Computed values

At the G₀W₀@r2SCAN, with spin-orbit coupling where it matters, at 300 K level, ZnIn₃As₃Te (R3m) (start: r²SCAN, carriers: electrons) shows a G0W0 electron density-of-states effective mass of 0.05 m_e.
According to G₀W₀@HSE06, with spin-orbit coupling where it matters, at 300 K, Pd₂HfS₆ (R-3m) (start: HSE06, carriers: electrons) has a G0W0 electron density-of-states effective mass of 2.14 m_e.
According to G₀W₀@HSE06, with spin-orbit coupling where it matters, at 300 K, PbSn2PoTe2 (I4/mmm) (start: HSE06, carriers: electrons) has a G0W0 electron density-of-states effective mass of 1.32 m_e.
At the G₀W₀@r2SCAN, with spin-orbit coupling where it matters, at 300 K level, TlInSe₂ (thallium indium selenide) (R3m) (start: r²SCAN, carriers: electrons) shows a G0W0 electron density-of-states effective mass of 0.77 m_e.
According to G₀W₀@r2SCAN, with spin-orbit coupling where it matters, at 300 K, RbTaO3 (Pm-3m) has a G0W0 electron density-of-states effective mass of 0.76 m_e.
At the G₀W₀@r2SCAN, with spin-orbit coupling where it matters, at 300 K level, InSiPS (P6₃mc) (start: r²SCAN, carriers: electrons) shows a G0W0 electron density-of-states effective mass of 2.65 m_e.